r²SCAN run on H_i in a supercell of m-HfO₂(010) between TiN(001) electrode slabs with an added 7.5 O per nm², within the electrode, d = 3.9 Å from interface 2, 9.4×10¹³ cm^-2 (remark: one site in one model; only metastable here) finished: d(H–N), shortest bond of the H atom = 1.030 Å, Bader charge of the H atom = 0.21 e